| Formula | Symmetry | Functional | Remark | net magnetic moment μ [μB/atom] |
|---|---|---|---|---|
| monoclinic RbAg2Te2 | P21/m, No. 11 | r2SCAN+rVV10 | - | 0.00 |
| Hf2ON | P-3m1 | optB86b-vdW | - | 0.00 |
| orthorhombic BaTb2O4 | Pnma, No. 62 | r2SCAN+rVV10 | 4f moments left out | 0.00 |
| perovskite NaSbO3 | Pnma, No. 62 | r2SCAN | - | 0.00 |
| orthorhombic Sm4O4Se3 | Amm2, No. 38 | r2SCAN+rVV10 | 4f moments left out | 0.00 |
| TiMnAs2 | P-3m1 | r2SCAN | - | 1.05 |
| Na7Tl | Fm-3m | r2SCAN | - | 0.00 |
| monoclinic Ni7Si3 | C2/m, No. 12 | r2SCAN | - | 0.00 |
| monoclinic Mg3In2S6 | C2/m, No. 12 | HSE06 | - | 0.00 |
| SrGa2O4 | P63 | r2SCANh | - | 0.00 |
| spinel CdAl2S4 | Fd-3m, No. 227 | r2SCAN | - | 0.00 |
| tetragonal GdAgTe2 | P-421m, No. 113 | r2SCAN+rVV10 | - | 0.00 |
| orthorhombic Ca3La3Pt4 | Amm2, No. 38 | r2SCAN | - | 0.00 |
| rhombohedral KSn4Se8 | R-3m, No. 166 | r2SCAN+rVV10 | - | 0.00 |
| trigonal MoSeS | P-3m1, No. 164 | HSE06+D3 | - | 0.00 |
| trigonal Sr5Nb4O15 | P-3m1, No. 164 | HSE06 | - | 0.00 |